BaCuS3 (space group P21)
functional: r2SCAN+rVV10
colour CIELAB (L*): 48
colour CIELAB (a*): -3
colour CIELAB (b*): -2
colour CIELAB (C*): 4